La2TiO5(001) [Pnma] covered by BeTe(110) [F-43m] was studied in r2SCAN+rVV10 with HSE06 band edges, where its valence offset (film less substrate) equals 3.21 eV and its conduction offset (film less substrate) equals 0.498 eV.
Within r2SCAN+rVV10, AlAs(110) [F-43m] on top of HfO2(100) [P42/nmc], coincidence cell 2 is found to have a work of separation of 1.08 J/m², a shortest distance across of 1.71 Å and an interface dipole of 2.50 eV.
the a-HfO2/SrTl interface was studied in r2SCAN with HSE06 band edges (remark: a learned potential made the glass; doubtful), where its hole barrier equals 4.54 eV.
Pt2B(0001) [P63/mmc] on top of SnSe2(0001) [P-3m1] was studied in r2SCAN+rVV10 (remark: this method failed a lab check: work of separation), where its work of separation equals 1.62 J/m².
Within r2SCAN+rVV10, Au(111) [Fm-3m] on top of NaNO3(0001) [R-3c] (remark: this method failed a lab check: work of separation) is found to have a work of separation of 0.312 J/m².
NiAl(110) [Pm-3m] on top of HfRu(110) [Pm-3m] was studied in r2SCAN+rVV10, where its work of separation equals 3.80 J/m², its shortest distance across equals 2.60 Å and its contact potential equals 0.337 eV.
CdSe/ZnTe (substrate: InP(001)) was studied in HSE06 + SOC, where its electron barrier from the first layer into the second equals 1.61 eV, its hole barrier from the first layer into the second equals -0.894 eV, its computed first layer's gap equals 1.30 eV and its computed second layer's gap equals 2.02 eV. As measured, the interface of ZnTe with CdSe (zincblende) has a conduction band offset of 1.22 eV (in size, film, type II alignment, x-ray photoelectron spectroscopy) and a valence band offset of 0.64 eV (in size, film, type II alignment, x-ray photoelectron spectroscopy).
Within r2SCAN+rVV10, I4/mmm TiAl3(112) on C2/m In2Ge2O7(110) (remark: this method failed a lab check: work of separation) is found to have a work of separation of 1.93 J/m².
NiSb(10-10) [P63/mmc] on top of Cu(100) [Fm-3m] was studied in r2SCAN+rVV10, where its work of separation equals 1.91 J/m², its shortest distance across equals 2.50 Å and its contact potential equals 0.145 eV.
TiTe2(0001) [P-3m1] on top of BeTe(110) [F-43m] was studied in r2SCAN+rVV10, where its shortest distance across equals 3.87 Å and its interface dipole equals 0.191 eV.
Within r2SCAN+rVV10, R-3m RbLuSe2(10-11) on R-3m NaHF2(01-12) is found to have a work of separation of 0.342 J/m², a shortest distance across of 2.19 Å and an interface dipole of -0.220 eV.
Sr0.5Ca0.5Zr0.75Hf0.25O3/SrTi0.75Ge0.25O3 (substrate: Ba0.5Pb0.5TiO3(001)) was studied in a dielectric-dependent hybrid + SOC (remark: this method failed a lab check: barrier for electrons), where its electron barrier from the first layer into the second equals -1.80 eV.
La2O2S(0001) [P-3m1] on top of CuInSe2(101) [I-42d] was studied in r2SCAN+rVV10, where its work of separation equals 0.476 J/m², its shortest distance across equals 1.90 Å and its interface dipole equals -1.14 eV.
Within r2SCAN+rVV10 with HSE06 band edges, BiVO4(010) [C2/c] covered by SrSb2O6(10-12) [P-31m] is found to have a valence offset (film less substrate) of -0.832 eV and a conduction offset (film less substrate) of 0.884 eV.
Within DFT (r2SCAN), SiGe(110) covered by EuSi2 is found to have an interface energy of 1.06 J/m².
Within r2SCAN+rVV10, Fm-3m CaF2(110) on Fd-3m Ca2Ta2O7(110) is found to have a work of separation of 1.03 J/m², a shortest distance across of 2.10 Å and an interface dipole of -0.966 eV.
Within r2SCAN+rVV10 with HSE06 band edges, Ga2O3(10-11) [R-3c] covered by B6O(10-11) [R-3m], coincidence cell 2 is found to have a valence offset (film less substrate) of 0.726 eV and a conduction offset (film less substrate) of -1.10 eV.
Within r2SCAN+rVV10, Rh(111) on Ga2O3(010) (β-gallia structure) (remark: this method failed a lab check: a work of adhesion's change between two substrates) is found to have a work of separation of 2.08 J/m², a work of adhesion (at most twice the metal's surface energy) of 2.08 J/m² and a contact angle of 103 degrees.
the a-SiO2/IrLa interface was studied in DFT (r2SCAN) (remark: a learned potential made the glass), where its effective work function equals 3.11 eV, its work function of the parted electrode equals 2.44 eV and its unrelaxed work of separation equals 1.97 J/m².
Within r2SCAN+rVV10 with HSE06 band edges, HfO2(100) [P42/nmc] covered by SrBi2O4(100) [C2/m] is found to have a valence offset (film less substrate) of 0.516 eV and a conduction offset (film less substrate) of -2.26 eV.
Within r2SCAN+rVV10 with HSE06 band edges, SrIn2O4(001) [Pnma] covered by La2O3(0001) [P-3m1] is found to have a valence offset (film less substrate) of 0.850 eV and a conduction offset (film less substrate) of 2.64 eV.
Within r2SCAN+rVV10 with HSE06 band edges, F-43m CdSe(110) on I-42d CdSnAs2(110) is found to have a valence offset (film less substrate) of -0.846 eV and a conduction offset (film less substrate) of 0.352 eV.
HfSiS(001) [P4/nmm] on top of Cu(100) [Fm-3m] was studied in r2SCAN+rVV10, where its work of separation equals 1.48 J/m², its shortest distance across equals 2.35 Å and its contact potential equals 0.113 eV.
LaFeO3(110) [Pnma] covered by Au(111) [Fm-3m] was studied in r2SCAN+rVV10 with HSE06 band edges (remark: this method failed a lab check: a barrier's change between two metals on one substrate), where its electron barrier equals 1.77 eV and its hole barrier equals 1.89 eV.